{"formula": "monoclinic Hg₂Ag₂Au₃Mg₂", "sg": "#8", "xc": "r²SCAN", "formation energy [eV per atom]": -0.23}
{"formula": "triclinic RuP₃", "sg": "#2", "xc": "r²SCAN+D3(BJ)", "formation energy [eV per atom]": -0.64}
{"formula": "orthorhombic GaInP₂", "sg": "#65", "xc": "MACE-MPA-0 (machine-learned potential)", "formation energy [eV per atom]": -0.23}
{"formula": "hexagonal Pt₃SrSi₂", "sg": "#191", "xc": "HSE", "formation energy [eV per atom]": -0.95}
{"formula": "tetragonal Ni₈Rh₄WNb₃", "sg": "#139", "xc": "LDA", "remark": "doubtful: it includes the strain energy of another functional's geometry", "formation energy [eV per atom]": -0.28}
{"formula": "monoclinic Cu₇InO₄", "sg": "#12", "xc": "MACE-MPA-0 (machine-learned potential)", "formation energy [eV per atom]": -0.51}
{"formula": "monoclinic La₂Sr₃BaO₆", "sg": "#5", "xc": "MACE-MPA-0 (machine-learned potential)", "formation energy [eV per atom]": -2.83}
{"formula": "monoclinic AuAg₂Na₃C₆", "sg": "#12", "xc": "r²SCAN+rVV10", "formation energy [eV per atom]": 0.31}
{"formula": "Sc2O2ClBr", "sg": "Pmm2", "xc": "SevenNet-0+D3(BJ) (machine-learned potential)", "formation energy [eV per atom]": -3.04}
{"formula": "triclinic Ag₃Br₂Cl₂", "sg": "#2", "xc": "mBEEF", "remark": "doubtful: it includes the strain energy of another functional's geometry", "formation energy [eV per atom]": -0.51}
{"formula": "orthorhombic Bi₂GaZr₅Hf", "sg": "#38", "xc": "MS1", "formation energy [eV per atom]": -0.53}
{"formula": "monoclinic ZnLiKTe₂", "sg": "#12", "xc": "GGA-PBEsol", "formation energy [eV per atom]": -0.79}